Calculated properties

## amorphous phase of In-Ga-Zn-O with 2:1:2 cation stoichiometry, In atom (neighbours O at 2.02, 2.08, 2.08 and 2.09 Å; nearest metal Ga at 3.17 Å; 6.15 Å from the defect) at an O vacancy holding one H (charge 0; as H on metal; the missing O was bonded to 2 In and 1 Ga; nearest metals Ga at 1.6 Å, In at 1.7 Å, Ga at 3.3 Å, In at 3.4 Å and Zn at 3.5 Å)
LAK on r²SCAN geometries results
remark: a learned potential made the glass; it may ionize in a larger cell; this form is never the stable one in HSE06
net s spin on the atom (in its PAW sphere): 0.001 electrons
net p spin on the atom (in its PAW sphere): 0.000 electrons
net d spin on the atom (in its PAW sphere): 0.000 electrons

## amorphous indium-zinc oxide (1:3 In:Zn), O atom (bonded to 1 In and 2 Zn at 1.92 to 2.05 Å), defect-free, quenched sample 7
r²SCAN results
remark: such values missed their lab check; a learned potential made the glass
quadrupole coupling C_Q of ¹⁷O: 3.58 MHz
field-gradient asymmetry η: 0.51

## hydroxylated monoclinic HfO2(-111), with 2.3 terminal OH and 2.3 bridging OH per nm², reaction O-H* + BBr3 → O-BBr2* + HBr (first ligand exchange), 1.31 nm² cell
r²SCAN+rVV10 results
remark: the saddle covers only a later part of the step
zero-point correction to the activation barrier (from the start of the path): -0.02 eV
zero-point correction to the transition-state energy (relative to the separated reactants): 0.02 eV

## IrAl3 in P63/mmc, Na3As-type structure, in shear on (11-20) along [1-100], other stresses relaxed
GGA-PBEsol results
remark: not checked against measurements
engineering shear strain at the peak stress: 17.5 %

## low quartz (silicon(IV) oxide), Hf–Zr complex (Hf_Si–Zr_Si), charge +1, spin 1/2, about C1 symmetry, nucleus: Hf with 4 O at 1.90 to 2.08 Å, part of the defect, 2.08 Å from the atom with the most spin
PBEsol on HSE06 geometries results
net spin on the atom (in its Voronoi cell): -0.004 electrons

## non-crystalline HfO2 layer over a non-crystalline InGa3Zn2O8 underlayer, O atom (bonded to 1 Ga at 1.98 Å and 3 Hf at 2.19 to 2.35 Å; 2.2 Å from the defect's centre; 1.4 Å into the amorphous HfO2 from the interface) at an O vacancy (charge +2; 2.0 Å into the amorphous HfO2 from the interface) in a stack
HSE06 ΔSCF results
remark: atoms' shifts narrowly missed their lab check; one small model of the interface
core-level O 1s binding-energy shift (relative to the mean line inside the amorphous HfO2 without the defect): 1.26 eV

## reaction Sc(N(CH3)2)3* → Sc(N(CH3)2)2* + N(CH3)2* on Al/Sc-terminated Al3Sc(111) precovered with 5.4 C2H5 per nm², 2.03 nm² cell
RPBE//rev-vdW-DF2 results
remark: the layer rearranges into a higher form than its reference, and a lower one may exist; it binds differently on the clean surface
energy of the transition state less that on the clean surface, both relative to the gas: 3.42 eV

## wurtzite aluminium nitride, S–Zr complex (S_N–Zr_Al), charge 0, spin 1, about C3v symmetry, nucleus: Zr with 4 N at 2.12 to 2.46 Å and 1 S at 2.43 Å, part of the defect and with the most spin
HSE results
remark: not checked against measurements
quadrupole coupling eQVzz/h of ⁹¹Zr: -7.99 MHz
field-gradient asymmetry η: 0.00

## amorphous In-Ga-Zn oxide (In:Ga:Zn = 10:1:1), O atom (of a hydroxyl; neighbours Ga at 1.94 Å (which has 5 O), In at 2.31 Å (4 O), In at 2.52 Å (6 O); H at 0.992 Å; 0.99 Å from the defect) at interstitial H (charge -1; as a hydroxyl; nearest metals Ga at 2.5 Å, In at 2.7 Å, In at 2.9 Å, In at 2.9 Å and In at 2.9 Å)
r²SCAN results
remark: such values missed their lab check; a learned potential made the glass; metals trap two of the electrons, and in HSE06 such forms are almost never as stable as charge +1
quadrupole coupling C_Q of ¹⁷O: -4.86 MHz
field-gradient asymmetry η: 0.67

## the reaction Co(iPr-amd)2* → Co(CH3CH(CH3)NC(CH2)NCH(CH3)CH3)(iPr-amd)* + H* on Si-terminated CoSi2(111) precovered with 6.1 H per nm², 1.49 nm² cell, iPr-amd: N,N'-diisopropylacetamidinate
rev-vdW-DF2 results
remark: this method missed its lab check on clean surfaces' barriers; any barrier to entering the layer is left out
energy of the transition state relative to the gas-phase reactant: -1.15 eV

## pristine Cu(111), intact adsorbed WCl5, coverage 1.14 per nm²
r²SCAN on r²SCAN+rVV10 geometries results
remark: may be in another magnetic state
work function with the adsorbate: 5.41 eV

## cubic yttrium(III) oxide, F–Ge complex (F_O–Ge_Y), charge -1, spin 1/2, on the Y site with 6 O at a mean 2.28 Å, about C1 symmetry, nucleus: F with 3 Y at 2.20 to 2.38 Å, part of the defect, 2.93 Å from the atom with the most spin
PBEsol on HSE06 geometries results
net spin on the atom (in its Voronoi cell): 0.007 electrons

## ordered Hf0.5Zr0.5O2 in Pc, C–W complex (C_O–W_Hf), polar orthorhombic phase, Hf and Zr in alternate (001) planes, charge +1, spin 1/2, on the O site with 2 Hf and 1 Zr at a mean 2.11 Å, about C1 symmetry, nucleus: Hf with 6 O at 2.03 to 2.23 Å and 1 C at 2.36 Å, 2.36 Å from the atom with the most spin
PBEsol on HSE06 geometries results
remark: hardly checked against measurements for such a metal; this charge is never the stable one; the isotropic part lacks core polarization
isotropic ¹⁷⁷Hf hyperfine coupling a: -8.55 MHz
axial ¹⁷⁷Hf hyperfine coupling b (A∥ = a + 2b): -0.30 MHz

## Sn-doped cubic BN (F-43m) with 3.12% of the B sites substituted (2.7×10²¹ cm⁻³), periodic array of neutral dopants, at the undoped r2SCAN lattice, no spin-orbit coupling
LAK on r²SCAN geometries results
remark: the same calculation in HSE06 missed its lab check
optical effective mass (undoped host with as many electrons in rigid bands): 0.450 m_e
unscreened plasma energy (undoped host with as many electrons in rigid bands): 2.85 eV

## vacant N site close to the coherent, pseudomorphic Al0.5Ga0.5N/GaN(0001) interface, 1.6 Å into the GaN from interface 1, the Ga face, (0001), of GaN against Al0.5Ga0.5N, total charge +2, reaction: H in the N vacancy → the vacancy + H on a nearby anion
HISS results
remark: one path at one site in one model; not checked against measurements
forward barrier: 2.61 eV
reverse barrier: 1.09 eV
reaction energy (final less initial state): 1.52 eV

## Si(100)-(2×1)-H with singly H-terminated dimer atoms, reaction Si-H* + MnCp2 → Si-Mn(C5H5)* + CpH (ligand exchange on a hydrogen-ended surface), 1.18 nm² cell
HSE06-D3(BJ)//r²SCAN+rVV10 results
remark: not checked against measurements
adsorption energy before reaction (negative if bound): -0.38 eV
reaction energy (from the separated reactants to the separated products): -0.05 eV